When Ru migration by the vacancy mechanism in HfC (Fm-3m) (on Hf's site, paired with a vacancy of Hf) is calculated with PBEsol on r²SCAN geometries (remark: not checked against measurements), the E_b(solute–vacancy), with E_b > 0 for attraction is 1.19 eV.

When an O atom (bonded to 2 In and 2 Zn; 2.87 Å from the defect) at an O vacancy holding two H (charge +2; as one H on metal and a hydroxyl; the missing O was bonded to 2 In and 2 Zn; nearest metals In at 2.1 Å, Zn at 2.1 Å, Zn at 2.4 Å, In at 2.8 Å and Zn at 3.0 Å) in amorphous In-Zn mixed oxide with a molar In-to-Zn ratio of 1:2 is calculated with HSE06 on r²SCAN geometries (remark: such values missed their lab check; a learned potential made the glass), the ¹⁷O quadrupole coupling constant (C_Q) is 1.84 MHz.

When the band of the bend of OH bonded to two Hf (the 3rd highest in wavenumber of 5 such; one mode per cell) at the reacting site before the step O-H* + MoO2Cl2 → O-MoO2Cl* + HCl on amorphous HfO2 with a surface OH density of 6.7 nm⁻² (cell area 1.2 nm²) is calculated with DFT (PBEsol) (remark: not checked against measurements; one small patch, and a learned potential made the glass), the integrated IR absorption intensity per cell, polarised along the surface normal is 0.6 km/mol.

When an ordered monolayer of the phosphonic acid C11H25O3P (R-PO(OH)2 → RPO3H* + ½ H2, R = undecyl) on bare Au(111) (3.92 molecules per nm², 2 per cell) is calculated with optB88-vdW on rev-vdW-DF2 geometries (remark: not checked against measurements; noisy by about 0.05 eV; without the herringbone reconstruction), the work function of the unfunctionalized surface is 5.51 eV.